Calculated properties

Calculations on an O atom (neighbours Ga at 1.85 Å (which has 4 O), Zn at 2.10 Å (4 O), In at 2.22 Å (5 O), In at 2.25 Å (5 O)) in amorphous InGaZnO4 of low density (5.24 g/cm³) (defect-free, quenched sample 7) with r²SCAN (remark: not checked against measurements; a learned potential made the glass) yield an initial-state contribution to the O 1s binding energy shift from the average over O atoms in the defect-free film of 0.17 eV.
With r²SCAN, we obtain for an O atom (bonded to 4 In; 3.17 Å from the defect) at an O vacancy holding one H (charge +1; as H on metal; the missing O was bonded to 4 In; nearest metals In at 1.9 Å, In at 2.3 Å, In at 2.3 Å, In at 2.4 Å and In at 3.8 Å) in amorphous oxide with a metal composition of In:Ga:Zn = 5:1:6 (remark: not checked against measurements; a learned potential made the glass; without the cell's charged background, about 0.2 eV higher per unit of positive charge; with the core hole its sign may differ) an initial-state contribution to the O 1s binding energy shift from the average over O atoms in the defect-free film of 0.11 eV and an initial-state O 1s core-level shift (CLS) from the same atom's binding energy in the pristine structure of 0.04 eV.
With r²SCAN, we obtain for an O atom (neighbours Zn at 1.90 Å (which has 3 O), Zn at 1.98 Å (4 O), Zn at 1.98 Å (4 O), Zn at 2.07 Å (4 O); 2.48 Å from the defect) at an O vacancy holding one H (charge +1; as H on metal; the missing O was bonded to 1 In, 1 Ga and 2 Zn; nearest metals Ga at 1.7 Å, Zn at 2.1 Å, Zn at 2.3 Å, In at 2.8 Å and Ga at 3.5 Å) in amorphous oxide with a metal composition of In:Ga:Zn = 1:3:2 (remark: not checked against measurements; a learned potential made the glass; without the cell's charged background, about 0.2 eV higher per unit of positive charge; with the core hole its sign may differ) an initial-state contribution to the O 1s binding energy shift from the average over O atoms in the defect-free film of -0.03 eV and an initial-state O 1s core-level shift (CLS) from the same atom's binding energy in the pristine structure of 0.63 eV.
Calculations on an O atom (bonded to 1 In, 1 Ga and 2 Zn; 2.79 Å from the defect) at an O vacancy holding one H (charge -1; as H on metal; the missing O was bonded to 1 In, 1 Ga and 1 Zn; nearest metals Ga at 1.9 Å, Zn at 1.9 Å, In at 2.2 Å, In at 3.5 Å and Ga at 3.5 Å) in amorphous oxide with a metal composition of In:Ga:Zn = 2:1:2 with r²SCAN (remark: not checked against measurements; a learned potential made the glass; it may ionize in a larger cell; metals trap two of the electrons, and in HSE06 such forms are almost never as stable as charge +1; without the cell's charged background, about 0.2 eV higher per unit of positive charge; with the core hole its sign may differ) yield an initial-state contribution to the O 1s binding energy shift from the average over O atoms in the defect-free film of 0.03 eV and an initial-state O 1s core-level shift (CLS) from the same atom's binding energy in the pristine structure of -0.03 eV.
Calculations on an O atom (neighbours Ga at 1.88 Å (which has 4 O), Zn at 1.94 Å (4 O), Ga at 2.07 Å (5 O)) in amorphous oxide with a metal composition of In:Ga:Zn = 3:1:2 (no defects, quench #4) with r²SCAN (remark: not checked against measurements; a learned potential made the glass) yield an initial-state contribution to the O 1s binding energy shift from the average over O atoms in the defect-free film of -0.07 eV.
With r²SCAN, we obtain for an O atom (bonded to 2 In and 1 Zn; 3.05 Å from the defect) at interstitial H (charge +1; as a hydroxyl; nearest metals Zn at 2.6 Å, In at 2.6 Å, In at 2.6 Å, Zn at 3.0 Å and Ga at 3.0 Å) in amorphous In-Ga-Zn oxide (In:Ga:Zn = 2:1:1) (remark: not checked against measurements; a learned potential made the glass; without the cell's charged background, about 0.2 eV higher per unit of positive charge; with the core hole its sign may differ) an initial-state contribution to the O 1s binding energy shift from the average over O atoms in the defect-free film of -0.01 eV and an initial-state O 1s core-level shift (CLS) from the same atom's binding energy in the pristine structure of 0.23 eV.